HgMn(SCN)4 (I-4) by r2SCAN => closest C–N contact distance 1.17 Å, closest C–S contact distance 1.63 Å, closest Mn–N contact distance 2.03 Å, closest Hg–S contact distance 2.60 Å
Pd12Cu6Bi (R-3) by r2SCAN => nearest-neighbour Pd–Pd distance 2.64 Å, closest Pd–Cu contact distance 2.65 Å, closest Pd–Bi contact distance 2.80 Å
lithium yttrium zirconium fluoride Li2YZrF8 (I-4) by r2SCAN => closest Li–F contact distance 1.88 Å, closest Zr–F contact distance 2.21 Å, closest Y–F contact distance 2.26 Å
potassium silver selenide K2Ag4Se3 (C2/m) by r2SCAN => closest Ag–Se contact distance 2.59 Å, closest K–Se contact distance 3.27 Å
NbRhIrZn (F-43m) by r2SCAN => closest Nb–Ir contact distance 2.68 Å, closest Nb–Rh contact distance 2.68 Å, closest Rh–Zn contact distance 2.68 Å
thallium lanthanum bromide Tl5LaBr8 (I-4) by r2SCAN+rVV10 => closest La–Br contact distance 3.05 Å, closest Tl–Br contact distance 3.22 Å
potassium cobalt sulfide K2CoS2 (Ibam) by r2SCAN+rVV10 => closest Co–S contact distance 2.31 Å, closest K–S contact distance 3.16 Å
cesium gallium sulfide Cs3GaS3 (C2/m) by r2SCAN+rVV10 => closest Ga–S contact distance 2.25 Å, closest Cs–S contact distance 3.38 Å
intermetallic Pd9AuSn2 (P4/mmm) by r2SCAN => closest Pd–Sn contact distance 2.78 Å, nearest-neighbour Pd–Pd distance 2.81 Å, closest Pd–Au contact distance 2.82 Å
intermetallic Mn2Co3Zn (Cmmm) by r2SCAN => closest Co–Zn contact distance 2.46 Å, closest Mn–Co contact distance 2.49 Å
intermetallic Ba3RhAg (P21/m) by r2SCAN => nearest-neighbour Rh–Rh distance 2.54 Å, closest Ba–Rh contact distance 3.03 Å, closest Ba–Ag contact distance 3.47 Å
nickel zinc boride Ni2ZnB (C2/m) by r2SCAN => nearest-neighbour B–B distance 1.86 Å, closest Ni–B contact distance 1.99 Å, closest Zn–B contact distance 2.48 Å